A neutral carbon vacancy defect in C2BiO3 (space group C2/m) (36-atom cell) was studied in GW (G0W0@r2SCAN), where its calculated max. energy gap near EF equals 3.687 eV and its calculated gap between the highest occupied and lowest unoccupied levels equals 3.687 eV.

A neutral Se vacancy (site 1 of 3) in InGaSeTe (space group P3m1) (36-atom cell) was studied in r2SCAN+D3(BJ), where its calculated max. energy gap near EF equals 0.507 eV and its calculated gap between the highest occupied and lowest unoccupied levels equals 0.507 eV.

Within vdW-DF-cx, nickel-site gallium in NiNa2O2 (space group Cmc21) (1 in 6) is found to have a calculated max. energy gap near EF of 0.525 eV and a calculated gap between the highest occupied and lowest unoccupied levels of 0.000 eV.

Oxygen-site selenium (site 3 of 3) in BiY3O3 (space group P-1) (1 in 12) was studied in HSE06, where its calculated max. energy gap near EF equals 0.713 eV and its calculated gap between the highest occupied and lowest unoccupied levels equals 0.713 eV.